According to HISS, a substitutional nitrogen impurity (N_O) in an amorphous oxide of In and Ga in the atomic ratio 1:2 (mean over sites) (remark: a learned potential made the glass; not checked against measurements, and a related check on crystals missed; a single hole may be bound too weakly) has an effective electron–electron correlation energy U of 0.05 eV. At the r2SCAN+rVV10 level, a surface Si atom (bonded to 3 Si, and to B of the adsorbate; 0.1 Å below the adsorbate-free surface's top heavy atom) beside intact adsorbed BMe3 on clean Si(100)-p(2×2) with buckled dimers (coverage 0.85 per nm²) (remark: at best metastable, as a reacted form is lower) shows a Si–Si bond length of 2.37 angstrom and a Si–B bond length to the adsorbate of 2.15 angstrom. According to PBEsol at r2SCAN's lattice, a defect pair of La incorporated on the Zr sublattice and the H interstitial (La_Zr–H_i) in monoclinic ZrO2 (charge 0, C1 symmetry, local vibrational mode: the 2nd highest of 2, a bend or wag of H across its bond to O) (remark: the structure may be metastable in r2SCAN) has a harmonic vibrational frequency of 1066 cm-1. According to r2SCAN+rVV10//rev-vdW-DF2, the surface reaction Mo(OH)Cl4(a) → MoOCl4(a) + H(a) on the Si termination of hexagonal MoSi2(10-11) (remark: this method puts whole depositions too far uphill; the surface itself rearranges) has a reaction energy relative to isolated adsorbed species, without coadsorbate interactions of -0.42 eV. According to r²SCAN, an O atom (neighbours Ga at 1.82 Å (which has 4 O), In at 2.13 Å (5 O), In at 2.17 Å (6 O); 2.49 Å from the defect) at interstitial H (charge -1; as H on metal; nearest metals Ga at 1.7 Å, In at 1.9 Å, Zn at 2.2 Å, Ga at 3.0 Å and In at 3.4 Å) in amorphous 3:1:2 indium-gallium-zinc oxide (remark: not checked against measurements; a learned potential made the glass; the structure isn't a minimum in HSE06; usually not the lowest form at this charge; without the cell's charged background, about 0.2 eV higher per unit of positive charge; with the core hole its sign may differ) has an O 1s binding energy shift in the initial-state approximation, relative to the O mean in the pristine film of -0.66 eV and an initial-state O 1s core-level binding energy shift relative to the same atom in the defect-free structure of -0.48 eV. At the optB88-vdW//rev-vdW-DF2 level, ring-closed C(CH2CH3)(SiI3)CHCHCHCH adsorbed on the silicon-terminated (111) face of CoSi2 (remark: the same calculation in rev-vdW-DF2 missed its lab check on binding energies) shows a harmonic-oscillator adsorption free energy at 10 Pa, 200 °C of 0.51 eV, a harmonic-oscillator adsorption free energy at 10 Pa, 300 °C of 0.80 eV and a harmonic-oscillator adsorption free energy at 10 Pa, 400 °C of 1.09 eV. At the r²SCAN level, a Zn atom (bonded to 4 O at 1.91 to 2.00 Å) in amorphous 1:1:4 indium-gallium-zinc oxide (defect-free, quenched sample 2) (remark: such values missed their lab check; a learned potential made the glass) shows a C_Q(⁶⁷Zn) of -19.5 MHz and a quadrupolar asymmetry parameter η_Q of 0.56. According to r2SCAN+rVV10, the reaction Al-N + HF → Al-F + H-N of one molecule with one Al-N bond in AlN glass (at one 2.09 Å bond picked for a low transition state, with the attacked Al bonded to 4 N, and the leaving N to 4 Al at angles of 107°, 107° and 130° to the bond, before the molecule comes) (remark: a learned potential made the glass) has a net Bader charge of the aluminum atom under attack of 2.39 e and a Bader effective charge of the departing N atom of -2.40 e.